{"formula": "LaBi2GaBr3", "sg": "P4/mmm", "xc": "DFT-PBEsol", "remark": "doubtful: the cell and its end members may not have kept one structure", "alloy formation enthalpy from the Pm-3m parent compounds La3GaBr3 and Bi3GaBr3 [meV per atom]": 3.870}